DFT results

compound, symmetry, system, functional, remark, result, experiment
ordered PbS0.2Se0.4Te0.4, No. 71, "(0 1 0) slab, 9.3 Å film", vdW-DF2, -, ionization energy 4.78 eV, -
Cu3AgHf2P4, No. 8, -, r2SCAN, -, formation energy -0.61 eV per atom, -
C7NH3S, No. 1, -, r²SCAN+D3(BJ), -, lattice constant c 12.21 Å; mean distance to the nearest neighbour 1.248 Å; mean distance from S to its 2 nearest neighbours 1.742 Å, -
IrAl6Si2, No. 157, "neutral Ir antisite on the Al site (IrAl) (4-fold site), 27-atom cell, from the pure elements", PET-OMat-S (machine-learned potential), -, formation energy -0.97 eV, -
CoNiCu3, No. 160, "(11-20) slab, 3.7 Å film", SOGGA, -, magnetic moment 0.49 μB per atom, -
Co20Al3B6, Fm-3m, -, PBEsol+DMFT, -, largest lasting moment of a d shell in the paramagnet 0.556 μB; largest instantaneous moment of a d shell 1.516 μB, -
Y3Sc2In2N7, No. 44, "neutral Y vacancy (VY) (site 3 of 3), 28-atom cell", RS-DDH, -, calculated widest gap near the Fermi level 1.345 eV; calculated gap between filled and empty levels 0.000 eV; net spin moment of the cell 1 μB; largest spin moment on one atom 0.384 μB, -
A15 Ta3Sn, -, "W atom occupying a Ta lattice site (WTa), 1 in 24", HSE06, -, density of states within about 0.4 eV of the Fermi level 0.735 states/eV per atom, -
Ta2NbWS8, No. 25, -, HISS, -, density of states within about 0.4 eV of the Fermi level 0.360 states/eV per atom, -
Au5Cu, No. 189, "(10-10) slab, 4.2 Å film", HSE06, -, density of states within about 0.2 eV of the Fermi level 0.194 states/eV per atom, -
γ2-Mn5Al8, R3m, "W substituting for Mn (next to 7 Al and 5 Mn), 1 in 10", r2SCAN, doubtful, lattice constant a 12.90 Å; lattice constant c 7.922 Å; mean distance from the doped site to its 12 nearest neighbours 2.713 Å; change in volume per atom 2.034 %, -
monoclinic aluminium niobate, No. 12, "Hf atom occupying an Al lattice site (HfAl), 25% Hf", HSE06, -, calculated widest gap near the Fermi level 3.785 eV; calculated gap between filled and empty levels 0.872 eV; net spin moment of the cell 1 μB; largest spin moment on one atom 0.692 μB, -
Pt3NiCuAl3, No. 146, "Pd atom occupying a Ni lattice site (PdNi), 1 in 4", r2SCAN, -, substitution energy -0.70 eV, -
Ti2MoAl, P4/mmm, "neutral Ti vacancy, 32-atom cell, from the pure elements", PBEsol, -, formation energy 3.49 eV, -
TaNb2Mo2Si10, No. 69, "(0 1 0) slab, 8.0 Å film", HSE06, -, calculated band gap 0.00 eV, -
ZnMoF6, No. 12, -, rVV10, -, magnetic moment 0.25 μB per atom, -
ScZrIn, P63/mmc, "(10-10) surface, 4.3 Å film", HSEsol+SOC, "doubtful: the cells may differ in a second way, such as a distortion that only some of them made, so their differences needn't come from the stated change", density of states within about 0.2 eV of the Fermi level 1.056 states/eV per atom, -
indium (In), No. 213, "(0 0 1) slab, 4.0 Å film", r2SCAN, -, mean distance to the nearest neighbour 3.035 Å; distance between the film's outermost nuclei 4.026 Å; shortest distance between two atoms 2.986 Å, -
USb, Fm-3m, -, PBEsol, -, density of states within about 0.2 eV of the Fermi level 3.694 states/eV per atom; mean Fermi velocity 0.898 10⁵ m/s; spin polarisation near the Fermi level 86.14 %; largest spin moment on one atom 2.244 μB, "ordered moment 2.82 μB (NaCl type, for U, extrapolated to 0 K, neutron diffraction)"
Ca2BN2Cl, No. 62, "(0 0 1) slab, 13.4 Å film", PBEsol, -, surface energy 1.71 J/m², -
ordered TiSi1.25Ge0.75, No. 8, -, LDA, doubtful: it includes the strain energy of another functional's geometry, energy of mixing from TiSi2 and TiGe2 in the Cmcm structure 16.39 meV/atom, -
Fe2Pt2Ni5, -, "(100) film, about 12 Å thick (on the ordered crystal's own axes), with Co for the outermost Ni", HISS, -, magnetic moment 1.53 μB per atom, -
ScFe6Ge4, No. 166, "(0001) slab, 13.1 Å film", r²SCAN+rVV10, not the ground state, density of states within about 0.2 eV of the Fermi level 0.467 states/eV per atom; spin polarisation near the Fermi level -0.55 %; largest spin moment on one atom 2.908 μB, -
TaNb2WC4, No. 160, "(11-20) slab, 7.8 Å film", HSEsol, -, work function 4.05 eV, -
Co7B3, No. 186, "Mn atom occupying a Co lattice site (MnCo) (site 1 of 3), 1 in 28", r²SCAN+rVV10, -, density of states within about 0.4 eV of the Fermi level 0.635 states/eV per atom; spin polarisation near the Fermi level -51.20 %; net spin moment of the cell 39.3 μB; largest spin moment on one atom 2.905 μB, -
SnHgS2, No. 2, -, HSEsol, -, density of states within about 0.2 eV of the Fermi level 0.265 states/eV per atom, -
ordered Mg0.125Cd0.875O, No. 156, "Au atom occupying a Cd lattice site (AuCd) (site 2 of 3), 1 in 21", SevenNet-0 (machine-learned potential), -, substitution energy 2.64 eV, -
Li2O, Pnma, "Cr substituting for Li (3-fold site), 1 in 32", PBEsol, -, calculated gap between filled and empty levels 1.511 eV, -
Fe2Co2Ni, No. 160, "(11-20) slab, 4.9 Å film", MACE-MPA-0 (machine-learned potential), -, surface energy 2.29 J/m², -
Mn3Sb2, R-3m, "(10-11) surface, 9.0 Å film", PBEsol, -, mean distance to the nearest neighbour 2.530 Å; distance between the film's outermost nuclei 8.177 Å; shortest distance between two atoms 2.433 Å, -
Ta2W2MoS10, Cm, -, HSE06+D3(BJ), -, density of states within about 0.4 eV of the Fermi level 0.163 states/eV per atom, -
ScAgSn, No. 186, -, r2SCAN, -, lattice constant a 4.585 Å; lattice constant c 7.088 Å; density 6.989 g/cm³; mean distance to the nearest neighbour 2.805 Å; shortest distance between two atoms 2.742 Å, -